First-principles data

formula, system, method, remark, log10 of the W(110)/Si3N4 uptake rate ratio at 150 °C, log10 of the W(110)/Si3N4 uptake rate ratio at 250 °C, log10 of the W(110)/Si3N4 uptake rate ratio at 350 °C
adsorbate-free W(110) against non-crystalline Si3N4 with 4.3 NH2 and 4.3 NH per square nanometre, "initial uptake of bis(tert-butylimido)bis(dimethylamido)molybdenum with no inhibitor, precursor partial pressure 10 Pa", transition-state theory on rev-vdW-DF2//r2SCAN+rVV10 (no better than guessing on published processes), "this method missed its lab check on sticking probabilities; first steps on ideal surfaces, not a film's selectivity; one patch of a glass that a learned potential made; the slab has a lower form; this approach missed its lab check on selectivity; uptake on W(110) may be too high", 6.9, 7.3, 7.6